Au2Cu (I4/mmm, tetragonal), Ni dopant on an Au site (Ni_Au), 1-in-18 replacement / r²SCAN (remark: doubtful: the cells may differ in a second way, such as a distortion that only some of them made, so their differences needn't come from the stated change) / density of states within about 0.4 eV of the Fermi level: 0.290 states/eV per atom
TaMnB4 (P6/mmm, hexagonal), neutral B monovacancy (V_B), supercell of 48 atoms / DFT-LDA / density of states within about 0.4 eV of the Fermi level: 0.322 states/eV per atom / spin polarisation near the Fermi level: -6.70 % / largest spin moment on one atom: 2.213 μB
quadruple perovskite YFe4Cu3O12 (Im-3, cubic), neutral Cu monovacancy (V_Cu), supercell of 40 atoms / GGA-PBEsol / density of states within about 0.4 eV of the Fermi level: 0.561 states/eV per atom / spin polarisation near the Fermi level: -31.93 % / net spin moment of the cell: 13.76 μB / largest spin moment on one atom: 1.461 μB
Mg5AuZn2 (Fmmm, orthorhombic), neutral Au interstitial (Au_i), supercell of 32 atoms / r²SCAN+SOC / density of states within about 0.4 eV of the Fermi level: 0.295 states/eV per atom
Ta4W3 (R-3m, rhombohedral) / r²SCAN / density of states within about 0.4 eV of the Fermi level: 0.792 states/eV per atom
Ti12Zn3Sn (Im-3m, cubic) / HSE / density of states within about 0.4 eV of the Fermi level: 0.779 states/eV per atom
ordered CoSe0.75S1.25 (R3, rhombohedral) / SCAN / density of states within about 0.4 eV of the Fermi level: 0.755 states/eV per atom
HfW2C2 (R-3m, rhombohedral), Si dopant on a C site (Si_C), 1-in-14 replacement / HSE / density of states within about 0.4 eV of the Fermi level: 0.338 states/eV per atom
Sr2ScAu4Ga3 (P-4m2, tetragonal), neutral Au-on-Ga antisite (Au_Ga) (5-fold site), supercell of 30 atoms / HSE / density of states within about 0.4 eV of the Fermi level: 0.421 states/eV per atom
WPt6Ag (P4/mmm, tetragonal), neutral W monovacancy (V_W), supercell of 32 atoms / optB88-vdW / density of states within about 0.4 eV of the Fermi level: 0.827 states/eV per atom
Au3Ag (Cmmm, orthorhombic), neutral Ag interstitial (Ag_i), supercell of 32 atoms / WC / density of states within about 0.4 eV of the Fermi level: 0.258 states/eV per atom
Ba3Au2In7 (R-3m, rhombohedral) / r²SCAN+SOC / density of states within about 0.4 eV of the Fermi level: 0.466 states/eV per atom
ordered Ga2.5Al0.5NAs2 (Cm, monoclinic), Bi dopant on an As site (Bi_As) (site 4 of 4), 1-in-12 replacement / r²SCAN / density of states within about 0.4 eV of the Fermi level: 0.035 states/eV per atom
MgNi4Sb (F-43m), In substituting for Mg, 1 in 4 / HSE / density of states within about 0.4 eV of the Fermi level: 0.479 states/eV per atom
Mg3Si2 (P4/mbm, tetragonal), Ge dopant on a Si site (Ge_Si), 1-in-16 replacement / HSE12s / density of states within about 0.4 eV of the Fermi level: 0.250 states/eV per atom
Hf2NiAl3 (P63/mmc), neutral Ni vacancy, 36-atom cell / HSE / density of states within about 0.4 eV of the Fermi level: 0.632 states/eV per atom
Co6SiGe2 (P-62m, hexagonal), Al dopant on a Ge site (Al_Ge), 1-in-6 replacement / r²SCAN / density of states within about 0.4 eV of the Fermi level: 0.806 states/eV per atom / spin polarisation near the Fermi level: -67.05 % / largest spin moment on one atom: 1.428 μB
Ba8Pt2Pd3 (C2/m, monoclinic), neutral Pd monovacancy (V_Pd) (site 1 of 2), supercell of 26 atoms / HISS / density of states within about 0.4 eV of the Fermi level: 0.488 states/eV per atom
Zr3Fe2Cu (P4/mmm, tetragonal) / GGA-PBEsol (remark: doubtful: the average over energy may be far from the value at the Fermi level itself, and can even change the other way) / density of states within about 0.4 eV of the Fermi level: 0.846 states/eV per atom
Ca3Ir2Ga (R-3c, rhombohedral) / r²SCAN / density of states within about 0.4 eV of the Fermi level: 0.488 states/eV per atom
CrRu3 (P-6m2, hexagonal), W dopant on a Cr site (W_Cr), 1-in-9 replacement / MS-PBEl / density of states within about 0.4 eV of the Fermi level: 0.997 states/eV per atom
Zr5S8 (R-3m) / HSE (remark: doubtful) / density of states within about 0.4 eV of the Fermi level: 0.326 states/eV per atom
Sc3Ru2Ni (P4/mmm, tetragonal) / GGA-PBEsol / density of states within about 0.4 eV of the Fermi level: 0.546 states/eV per atom / shear modulus (Hill average): 64.31 GPa / Young's modulus (Hill average): 167.7 GPa / elastic constant C11: 261.9 GPa / elastic constant C12: 84.66 GPa / elastic constant C13: 85.14 GPa
Ti3Pt2Si3 (Cmcm, orthorhombic) / r²SCAN / density of states within about 0.4 eV of the Fermi level: 0.559 states/eV per atom